Calculated properties

| Compound | Symmetry | Functional | Result |
|---|---|---|---|
| HoCuSnCl6 | R-3 | r²SCAN | density 3.53 g/cm³; energy above competing phases 33 meV/atom |
| RbNaMg2F6 | I4mm | r²SCAN | density 3.54 g/cm³; energy above competing phases 36 meV/atom; cohesive energy 4.54 eV/atom |
| V6OsGe | Pm-3 | r²SCAN | density 8.83 g/cm³; energy above competing phases 27 meV/atom; cohesive energy 5.38 eV/atom; states at Fermi level 0.74 per eV per atom |
| BeB2S4 | I-4 | r²SCAN | density 2.66 g/cm³; cohesive energy 4.67 eV/atom |
| Sn2O3 | R3m | r²SCAN | density 6.82 g/cm³; cohesive energy 4.51 eV/atom |
| LiNi3O4 | Cmmm | r²SCAN+U | density 5.82 g/cm³; energy above competing phases 15 meV/atom; states at Fermi level 0.06 per eV per atom |
| Nb6RuPd | Pm-3 | LDA | density 9.67 g/cm³; states at Fermi level 0.89 per eV per atom |
| LaPS4 | P42/mnm | r²SCAN+rVV10 | density 3.17 g/cm³; cohesive energy 4.62 eV/atom |